First-principles data

| Crystal | Symmetry | Method | E_form [eV atom⁻¹] | observed |
|---|---|---|---|---|
| trigonal Cs2HfF6 | P-3m1 | DFT (LDA) | -3.65 | - |
| cubic NdN | Fm-3m | DFT-PBE | -1.32 | formation enthalpy -73 kcal/mol (NaCl type) |
| fluorite-type LaH2 | - | r2SCAN+D3 | -0.76 | formation enthalpy -0.698 eV/atom (298 K) |
| orthorhombic SiS2 | - | r2SCAN-L | -0.70 | formation enthalpy -250.6 kJ/mol (298 K) |